{"formula": "La2Cu2O5", "sg": "Pbam", "xc": "r²SCAN+U", "highest magnetic moment on any atom [μB]": 0.59, "magnetic polarization J [T]": 0.00, "E(lowest non-FM order) − E(FM) [meV per magnetic atom]": -161}
{"formula": "Li8NbSe6", "sg": "R-3", "xc": "r²SCAN", "highest magnetic moment on any atom [μB]": 0.72, "magnetic polarization J [T]": 0.04, "E(lowest non-FM order) − E(FM) [meV per magnetic atom]": 1}
{"formula": "KSrTiRuO6", "sg": "Pmmm", "xc": "r²SCAN", "highest magnetic moment on any atom [μB]": 1.33, "magnetic polarization J [T]": 0.00, "E(lowest non-FM order) − E(FM) [meV per magnetic atom]": -245}
{"formula": "Bi2CuInO6", "sg": "C2/m", "xc": "r²SCAN+rVV10", "highest magnetic moment on any atom [μB]": 0.95, "magnetic polarization J [T]": 0.00, "E(lowest non-FM order) − E(FM) [meV per magnetic atom]": -128}
{"formula": "CoGaNbO6", "sg": "P212121", "xc": "r²SCAN+U", "highest magnetic moment on any atom [μB]": 1.10, "magnetic polarization J [T]": 0.00, "E(lowest non-FM order) − E(FM) [meV per magnetic atom]": -9}
{"formula": "Fe3Co4In", "sg": "Im-3m", "xc": "r²SCAN", "highest magnetic moment on any atom [μB]": 3.10, "magnetic polarization J [T]": 1.76, "spin polarization ratio at the Fermi energy (absolute value) [%]": 78, "E(lowest non-FM order) − E(FM) [meV per magnetic atom]": 180}
{"formula": "iron mononitride", "sg": "Fm-3m", "xc": "r²SCAN", "highest magnetic moment on any atom [μB]": 3.58, "magnetic polarization J [T]": 0.00, "spin polarization ratio at the Fermi energy (absolute value) [%]": 0.00, "E(lowest non-FM order) − E(FM) [meV per magnetic atom]": -62.4}
{"formula": "RuO(OH)", "sg": "Pmn21", "xc": "r²SCAN", "highest magnetic moment on any atom [μB]": 0.63, "magnetic polarization J [T]": 0.35, "spin polarization ratio at the Fermi energy (absolute value) [%]": 100, "E(lowest non-FM order) − E(FM) [meV per magnetic atom]": 23}
{"formula": "HfNbWFe3", "sg": "R3m", "xc": "r²SCAN", "highest magnetic moment on any atom [μB]": 2.44, "magnetic polarization J [T]": 0.00, "spin polarization ratio at the Fermi energy (absolute value) [%]": 0.00, "E(lowest non-FM order) − E(FM) [meV per magnetic atom]": -97}
{"formula": "ScMgNi5", "sg": "P3m1", "xc": "r²SCAN", "remark": "the magnetic order is undecided", "highest magnetic moment on any atom [μB]": 0.72, "magnetic polarization J [T]": 0.10, "spin polarization ratio at the Fermi energy (absolute value) [%]": 20, "E(lowest non-FM order) − E(FM) [meV per magnetic atom]": 0.0}
{"formula": "TiV5Ga2", "sg": "P42/mcm", "xc": "r²SCAN", "highest magnetic moment on any atom [μB]": 1.33, "magnetic polarization J [T]": 0.00, "spin polarization ratio at the Fermi energy (absolute value) [%]": 0.00, "E(lowest non-FM order) − E(FM) [meV per magnetic atom]": -54}
{"formula": "Cu2Ni2O5", "sg": "C2/c", "xc": "r²SCAN+U", "highest magnetic moment on any atom [μB]": 1.61, "magnetic polarization J [T]": 0.00, "E(lowest non-FM order) − E(FM) [meV per magnetic atom]": -38.7}
{"formula": "LiAl2O4", "sg": "Fd-3m", "xc": "r²SCAN", "highest magnetic moment on any atom [μB]": 0.23, "magnetic polarization J [T]": 0.18, "spin polarization ratio at the Fermi energy (absolute value) [%]": 100, "E(lowest non-FM order) − E(FM) [meV per magnetic atom]": 12}
{"formula": "BaCo2NbN3", "sg": "Pm", "xc": "r²SCAN", "highest magnetic moment on any atom [μB]": 1.79, "magnetic polarization J [T]": 0.00, "spin polarization ratio at the Fermi energy (absolute value) [%]": 0.00, "E(lowest non-FM order) − E(FM) [meV per magnetic atom]": -48}
{"formula": "TlFeO(CO3)", "sg": "Pbcm", "xc": "r²SCAN+U", "highest magnetic moment on any atom [μB]": 3.66, "magnetic polarization J [T]": 0.00, "E(lowest non-FM order) − E(FM) [meV per magnetic atom]": -228}
{"formula": "CaCuMn2Tc4O12", "sg": "Immm", "xc": "r²SCAN+U", "highest magnetic moment on any atom [μB]": 4.15, "magnetic polarization J [T]": 0.00, "E(lowest non-FM order) − E(FM) [meV per magnetic atom]": -131}